double perovskite Ba2InSbO6; HSE06; calculated bandgap 2.74 eV
SmSI [R-3m]; HSE06 (remark: 4f levels left out); calculated bandgap 3.24 eV
Cu2ZnSiO4 [C2/c]; DD-r2SCANH with spin-orbit coupling; calculated bandgap 3.33 eV
ZrGeO4 [I41/a]; DD-r2SCANH with spin-orbit coupling; calculated bandgap 6.68 eV
Na3HoCl6 [P21/c]; r2SCAN+rVV10 (remark: 4f levels left out); calculated bandgap 5.97 eV
ZrSnGe [P4/nmm]; r2SCAN+rVV10; calculated bandgap 0.00 eV
CsTlF2 [P21/m]; DD-RSH-CAM with spin-orbit coupling; calculated bandgap 6.09 eV
AcMg2PdSi [I4/mmm]; r2SCAN; calculated bandgap 0.00 eV
LiPO3 [R3c]; r2SCAN; calculated bandgap 4.16 eV
YBi3O4Cl4 [Pmm2]; HSE06; calculated bandgap 3.80 eV
Sr3In2O5Br2 [I4/mmm]; r2SCAN+rVV10; calculated bandgap 2.44 eV
AgAlS2 [P3m1]; HSE06; calculated bandgap 2.89 eV; vs experiment: AgAlS2 (chalcopyrite, I-42d): band gap 3.13 eV